Computed values

Task: estimate the PBEsol result for a Na atom occupying a Zn lattice site (Na_{Zn}) in LiNbO3-type ZnTiO3 in No. 161 (substituted fraction x = 1/8).
Answer: ΔE_sub 1.1 eV

Q: What does r2SCAN give for I substituting for Cl (next to 1 Au) in Cs2AgAuCl6 in I4/mmm (1 in 18) (remark: doubtful: two programs disagree under PBEsol)?
A: The average nearest-neighbor distance at the doped site is 2.620 Å.

Task: estimate the r2SCAN result for TaVSi in P4/nmm.
Answer: mean density of states in a window of roughly ±0.2 eV centred on E_F 0.501 states/eV per atom

Q: What does r2SCAN give for a neutral vacancy on the N sublattice (V_{N}) (site 3 of 8) in indium gallium aluminum nitride InGa6AlN8 in No. 156 (48-atom simulation cell) (remark: doubtful: the moment doesn't fit the electron count, so bands are partly filled on this k-mesh)?
A: The net spin magnetic moment per cell is 0.510 Bohr magnetons and the maximum local spin moment is 0.025 Bohr magnetons.

Task: estimate the HSE06 result for a neutral Ni-on-Co antisite in CoPtNi3Al3 in P4mm (32-atom cell, from the pure elements) (remark: doubtful: it includes the strain energy of another functional's geometry).
Answer: formation energy E_f -0.4 eV

Task: estimate the r2SCAN result for the magnesium mercury telluride MgHgTe2 in No. 156.
Answer: formation energy -0.6 eV atom⁻¹

Q: What does r2SCAN give for a (001)-oriented surface of Fe-Ir-Rh compound Fe2IrRh6 in No. 12 (thickness t = 19.3 Å)?
A: The mean nearest-neighbour distance is 2.626 Å, the film thickness (nucleus to nucleus) is 17.42 Å and the minimum nearest-neighbour distance is 2.586 Å.

Task: estimate the HSE06 result for the (110) surface of ScCrO4 in I41/amd (9.5 Å film).
Answer: maximum local spin moment 1.585 Bohr magnetons

Q: What does LDA give for a neutral C interstitial defect (C_{i}) in Mg-Ga-Sn compound Mg6GaSn in No. 123 (32-atom simulation cell)?
A: The mean density of states in a window of roughly ±0.4 eV centred on E_F is 0.367 states/eV per atom.

Task: estimate the r2SCAN result for the Sc-Pt-Cu-Sn compound ScPtCuSn in No. 216.
Answer: absorption index k at 589 nm 3.511, refractive index n (λ = 193 nm) 1.539 and absorption index k at 193 nm 2.414

Q: What does optB88-vdW give for a neutral vacancy on the In sublattice (V_{In}) in Ag-In compound AgIn2 in No. 225 (24-atom simulation cell)?
A: The mean density of states in a window of roughly ±0.4 eV centred on E_F is 0.392 states/eV per atom.

Q: What does r2SCAN give for TiVN in P21/c?
A: The mean atomic volume is 11 Å^3/atom.

Q: What does PBEsol give for ZnCPN in No. 43?
A: The m_h* (harmonic average over directions) is 1.290 m0.

Q: What does r2SCAN give for a (11-20)-oriented surface of magnesium platinum gallium germanide Mg4Pt2GaGe in No. 187 (thickness t = 6.5 Å)?
A: The workfunction is 4.1 eV.

Task: estimate the HSE06 result for a neutral vacancy on the Ge sublattice (V_{Ge}) (site 5 of 12) in SnGe12Si3 in No. 156 (64-atom simulation cell) (remark: doubtful: the moment doesn't fit the electron count, so bands are partly filled on this k-mesh).
Answer: computed HOMO-LUMO gap 0.000 eV, net spin magnetic moment per cell 1.5 Bohr magnetons and maximum local spin moment 0.246 Bohr magnetons

Experiment gives HgSe (F-43m) an ionisation energy of 5.8 eV (photoelectric threshold).
Q: What does HSE06+D3 give for an ultrathin sheet of mercury selenide HgSe in No. 62 (N = 2 layers)?
A: The ionisation energy is 5.6 eV.

Task: estimate the optB88-vdW result for a Hf atom occupying a Sc lattice site (Hf_{Sc}) (8-fold site) in scandium germanide Sc5Ge3 in No. 193 (substituted fraction x = 1/20) (remark: doubtful: it includes the strain energy of another functional's geometry).
Answer: ΔE_sub 0.5 eV

Task: estimate the vdW-DF3-opt1 result for a Ge atom occupying a C lattice site (Ge_{C}) (next to 4 Si) in Ti2Si3C5 in No. 44 (substituted fraction x = 1/25).
Answer: ΔE_sub 2.3 eV

Task: estimate the PBEsol result for a (010)-oriented surface of Cr-Fe compound Cr4Fe in No. 12 (thickness t = 8.0 Å).
Answer: surface energy 3.4 J m⁻²

Task: estimate the HSE06 result for Ag2CdGeTeS3 in No. 1.
Answer: mean atomic volume 25 Å^3/atom

Q: What does r2SCAN give for Zr5Ti3Pd2Au2 in Imm2?
A: The ρ_calc is 8.729 g/cc, the mean nearest-neighbour distance is 2.865 Å, the a-axis lattice constant is 4.533 Å, the b lattice parameter is 4.550 Å, the c is 22.26 Å and the mean interatomic distance between zirconium and its 13 nearest neighbouring atoms is 3.084 Å.

Task: estimate the r2SCAN result for the (100) surface of ZrCuSi2 in P4/nmm (3.7 Å film).
Answer: mean density of states in a window of roughly ±0.2 eV centred on E_F 0.627 states/eV per atom

Q: What does r2SCAN+SOC give for Hf2STe3 in C2/m (remark: doubtful: it includes the strain energy of another functional's geometry)?
A: The formation energy is -1.2 eV atom⁻¹.

Task: estimate the HSE06 result for a vanadium atom occupying a W lattice site in tungsten nitride WN2 in No. 227 (12.5% V doping).
Answer: computed largest spacing between adjacent energy levels near the Fermi level 1.027 eV, computed HOMO-LUMO gap 0.000 eV and maximum local spin moment 0.136 Bohr magnetons